tetragonal TiVZn$_{4}$(101) slab in P4/mmm, #123, thickness t = 10.6 Å; HSE06; work function 4.3 eV
cubic TaFeRhZn(110) slab in F-43m, #216, thickness t = 4.2 Å; vdW-DF; work function 4.3 eV
rhombohedral PtNiF$_{2}$(11-20) slab in R-3m, #166, thickness t = 8.4 Å; HSE06 (remark: doubtful); work function 4.4 eV
monoclinic Au$_{5}$Ag$_{2}$In$_{3}$(001) slab in C2/c, #15, thickness t = 10.3 Å; SOGGA; work function 4.5 eV
SrPd2Al in R-3m, (11-20) surface, 8.7 Å film; optB88-vdW; work function 3.7 eV
rhombohedral V$_{2}$CGe(11-20) slab in R3m, #160, thickness t = 8.8 Å; GGA-PBEsol; work function 4.0 eV
tetragonal RhNi$_{2}$Al$_{3}$(110) slab in P4/mmm, #123, thickness t = 12.3 Å; GGA-PBEsol; work function 4.9 eV
tetragonal Zr$_{4}$Al(001) slab in I4/m, #87, thickness t = 4.2 Å; GGA-PBEsol; work function 3.5 eV
orthorhombic W$_{6}$Mo(100) slab in Fmmm, #69, thickness t = 7.9 Å; r2SCAN+SOC; work function 4.3 eV
tetragonal TaRh$_{2}$Al(110) slab in P4/mmm, #123, thickness t = 6.1 Å; HSE03; work function 4.6 eV
monoclinic Fe$_{6}$PtNi$_{2}$(100) slab in C2/m, #12, thickness t = 10.5 Å; r²SCAN; work function 3.9 eV
ScAl2Si in I-4m2, (100) surface, 7.7 Å film; HISS; work function 3.8 eV